Calculations on Hf diffusion in bulk hcp Ru with DFT-r2SCAN (remark: this method missed its lab check) yield an energy difference between substitutional Hf and the most stable state of Hf there of 0.00 eV and an energy difference between the substitutional Hf–vacancy pair on Ru sites and the most stable state of Hf there of 2.51 eV.